Simulation summary

L10 TiAl(101) / 7.2 Cl atoms per nm² / L10 TiAl(101) junction, bottom-up layer sequence, 0° between close-packed rows, leads aligned with one another | PBEsol (remark: the same calculation in r2SCAN missed its lab check; an idealized interface; the parted faces rebuild; a lower structure may exist) | work of separation (at the weakest cut): 1.11 J/m²